Calculated properties

Ti4MnCo5 in P4/mmm | r²SCAN with spin–orbit coupling | Mn orbital moment for magnetization along the c axis 0.010 Bohr magnetons | Mn orbital moment for magnetization along the a axis 0.013 Bohr magnetons
La<sub>2</sub>IrPt in P2<sub>1</sub>/m, 193Ir Mössbauer spectrum | r2SCAN | iridium quadrupole splitting Δ 2.35 mm/s | electric field gradient (EFG) V<sub>zz</sub> at iridium nuclei 13.5 ×10²¹ V/m² | η of the EFG at Ir 0.89